First-principles data

- InN, at 3 GPa: PBEsol length of lattice vector a 3.515 Å, lattice constant c 5.674 Å, volumetric mass density 7.049 g/cm³, ⟨dNN⟩ 2.142 Å, d_min(N–first shell) 2.142 Å, largest N–ligand distance in the first coordination shell 2.151 Å; vs lab value: InN (hexagonal, P63mc) at ambient pressure: density 6.88 g/cm³ (298 K); InN (wurtzite, P63mc) at ambient pressure: a = 3.545, c = 5.703 Å (polycrystal, c-axis oriented)
- W3Re (P42/mmc): MACE-MPA-0 (machine-learned potential) softest optical mode frequency at q = 0 (negative if unstable) 51.18 cm-1
- alpha-Mg, +1.5% biaxial strain in the (0001) plane: r2SCAN (remark: doubtful) strain energy per atom 3.155 meV/atom
- NiAg2Al (F-43m): EAM (force field) cell volume per atom 16 Å^3/atom
- sphalerite (ZnS), -3% uniaxial strain along [001]: Stillinger-Weber (force field) strain energy per atom 3.065 meV/atom, σ_uniaxial (tensile > 0) -1.657 GPa
- hcp Os, +0.8% biaxial strain in the (0001) plane: PBEsol intrinsic resistivity at 300 K 7 uOhm cm; vs lab value: unstrained Os (hexagonal, P63/mmc): resistivity 9.5 μΩ cm (298 K)
- rock-salt CaTe, +2% biaxial strain in the (001) plane: r2SCAN strain energy per atom 7.314 meV/atom, mean in-plane normal stress in the tension-positive convention 1.767 GPa
- wurtzite AlN (P63mc), -0.75% uniaxial strain along [11-20]: TPSS strain energy per atom 0.622 meV/atom, σ_uniaxial (tensile > 0) -2.456 GPa